DFT results

At the RPBE on rescaled r2SCAN geometries level, Br trapped at a vacancy in Cu (Fm-3m) (remark: not checked against measurements; the small cell strains the interstitial, raising its energy) shows a log₁₀(N$_{vac}$/N$_{host}$) for a trapped Br fraction of 0.5 at T = 100 °C of -51.2, a log₁₀(N$_{vac}$/N$_{host}$) for a trapped Br fraction of 0.5 at T = 400 °C of -27.9 and a log₁₀(N$_{vac}$/N$_{host}$) for a trapped Br fraction of 0.5 at T = 800 °C of -17.2.